Simulation summary

Within DD-PBE0 on HSE06 geometries, the V_C–Hᵢ complex in 4H-silicon carbide (4H polytype, charge 0, spin 1/2, on the quasi-cubic site of C, about Cs symmetry, nucleus: C with 4 Si at 1.88 to 1.90 Å, 1.9 Å from the atom with the most spin) is found to have an isotropic ¹³C hyperfine coupling constant of 29.2 MHz, an anisotropic ¹³C HFC A_aniso (A∥ = A_iso + 2A_aniso) of 4.25 MHz and a Voronoi spin population of the atom of 0.050 electrons.
The V_C–Hᵢ complex in cubic diamond (carbon) (charge -1, spin 1, about C3v symmetry, nucleus: C with 4 C at 1.49 to 1.55 Å, 1.49 Å from the atom with the most spin, mean of 3 alike) was studied in r²SCAN on HSE06 geometries (remark: in a test radical the isotropic part was over 25% off the all-electron value), where its isotropic ¹³C hyperfine coupling constant equals -10.3 MHz and its anisotropic ¹³C HFC A_aniso (A∥ = A_iso + 2A_aniso) equals 0.67 MHz.